Calculated properties

Crystal; System; Theory; Remark; Result
interstitial hydrogen in amorphous indium gallium zinc oxide (In:Ga:Zn = 3:1:2); defect charge 0, H bridging two Zn at 1.75 and 1.90 Å, H to nearest O 2.20 Å; r²SCAN; a learned potential made the glass; Bader charge of H -0.17 e
Cl–Ru pair (neutral atoms, isolated); zero of energy at infinitely separated atoms, lowest electronic state obtained; scalar-relativistic LDA; not checked against measurements; "interaction energy (0.6 Å apart) 772.4 eV; interaction energy (0.7 Å apart) 467.6 eV; interaction energy (0.8 Å apart) 285.1 eV; interaction energy (0.9 Å apart) 170.1 eV; interaction energy (1 Å apart) 102.2 eV; interaction energy (1.1 Å apart) 61.83 eV"